tetragonal Ag9GaAl2 (No. 123) by r²SCAN → free-carrier plasma energy without interband screening 7.86 eV, lowest bare plasma energy over all polarisations 7.78 eV, −ε′/ε″ (633 nm) 2.1, solar absorptance αs (opaque) 18 %, luminous transmittance of a 10 nm thick film 37 %, width of the energy range where the principal components of Re ε differ in sign 0.00 eV
cubic Sc11Ir4 (No. 225) by r²SCAN → free-carrier plasma energy without interband screening 1.55 eV, solar absorptance αs (opaque) 53 %, luminous transmittance of a 10 nm thick film 26 %, interband ε2 averaged over 800–2500 nm 24
LaScSi (P4/nmm) by r²SCAN → free-carrier plasma energy without interband screening 2.35 eV, energy of the lowest-lying plasmon 13.38 eV, solar absorptance αs (opaque) 54 %, luminous transmittance of a 10 nm thick film 23 %, width of the energy range where the principal components of Re ε differ in sign 0.00 eV, interband ε2 averaged over 800–2500 nm 16
tetragonal La2AgZn3Ga4 (No. 115) by r²SCAN → free-carrier plasma energy without interband screening 4.77 eV, lowest bare plasma energy over all polarisations 4.24 eV, energy of the lowest-lying plasmon 13.09 eV, −ε′/ε″ (633 nm) 0.08, solar absorptance αs (opaque) 39 %, luminous transmittance of a 10 nm thick film 21 %
monoclinic Ba2Ir2Si2B (No. 12) by r²SCAN → free-carrier plasma energy without interband screening 3.19 eV, lowest bare plasma energy over all polarisations 1.90 eV, energy of the lowest-lying plasmon 12.28 eV, solar absorptance αs (opaque) 58 %, luminous transmittance of a 10 nm thick film 40 %, width of the energy range where the principal components of Re ε differ in sign 0.15 eV
tetragonal TiMnFe2 (No. 123) by r²SCAN → free-carrier plasma energy without interband screening 4.05 eV, lowest bare plasma energy over all polarisations 3.81 eV, energy of the lowest-lying plasmon 15.08 eV, solar absorptance αs (opaque) 42 %, luminous transmittance of a 10 nm thick film 19 %, width of the energy range where the principal components of Re ε differ in sign 0.00 eV
cubic AgIn2S4 (No. 227) by r²SCAN → free-carrier plasma energy without interband screening 1.99 eV, energy of the lowest-lying plasmon 1.47 eV, above-plasmon transparency window width 0.28 eV, solar absorptance αs (opaque) 71 %, luminous transmittance of a 10 nm thick film 88 %, interband ε2 averaged over 800–2500 nm 4.5
tetragonal CaRhSb2 (No. 129) by r²SCAN → free-carrier plasma energy without interband screening 5.26 eV, lowest bare plasma energy over all polarisations 1.43 eV, energy of the lowest-lying plasmon 14.45 eV, −ε′/ε″ (633 nm) 0.33, solar absorptance αs (opaque) 37 %, luminous transmittance of a 10 nm thick film 33 %